Computed values

4H-SiC (No. 186), Tc-on-Si substitution (TcSi), 4H polytype, charge +1, spin 1, on the quasi-cubic site of Si, about C3v symmetry, nucleus: C with 4 Si at 1.87 to 1.89 Å, 4.38 Å from the atom with the most spin, mean of 6 alike; HSE06 hybrid DFT; smallest-magnitude principal component of the carbon-13 HFC tensor 0.61 MHz; middle principal component of the carbon-13 HFC tensor (ordered by magnitude) 0.68 MHz; largest-magnitude principal value of the ¹³C hyperfine tensor 1.73 MHz; core contribution to A_iso(¹³C) -0.16 MHz